{"formula": "LiMoOsGa", "sg": "F-43m", "case": "using the LiMoOsAl cell parameters", "xc": "DFT (r2SCAN)", "mean NN distance [Å]": 2.615, "average distance from the Ga site to its 8 nearest neighbors [Å]": 2.615}
{"formula": "WTi5N3", "sg": "P3m1", "case": "using the WMo5N3 cell parameters", "xc": "DFT (r2SCAN)", "mean NN distance [Å]": 2.072, "average distance from the Ti site to its 3 nearest neighbors [Å]": 2.063}
{"formula": "AlAsO4", "sg": "I-4", "case": "+3% (001) biaxial strain, out-of-plane dimension fixed", "xc": "hybrid DFT (HSE06)", "mean NN distance [Å]": 1.687, "longest O bond length in the first coordination shell [Å]": 1.748}
{"formula": "GeSi8C", "sg": "R3m", "case": "+1.5% (10-10) biaxial strain, out-of-plane dimension fixed", "xc": "DFT (r2SCAN)", "mean NN distance [Å]": 2.237, "minimum distance from Si to its nearest neighbors [Å]": 1.926, "longest Si bond length in the first coordination shell [Å]": 2.426}
{"formula": "ScZrRuCu", "sg": "F-43m", "case": "on the lattice of ScZrRuIr", "xc": "DFT (r2SCAN)", "mean NN distance [Å]": 2.804, "average distance from the Cu site to its 8 nearest neighbors [Å]": 2.804}
{"formula": "BaZnO2", "sg": "P3121", "case": "-3% uniaxial strain along [1-100], other dimensions held", "xc": "hybrid DFT (HSE06)", "mean NN distance [Å]": 2.083, "minimum distance from Zn to its nearest neighbors [Å]": 1.909, "longest Zn bond length in the first coordination shell [Å]": 2.026}
{"formula": "RbPtF6", "sg": "R-3m", "xc": "DFT (r2SCAN)", "mean NN distance [Å]": 2.026}
{"formula": "LiFeHf2O6", "sg": "R3", "case": "using the LiFeTi2O6 cell parameters", "xc": "hybrid DFT (HSE06)", "mean NN distance [Å]": 1.939}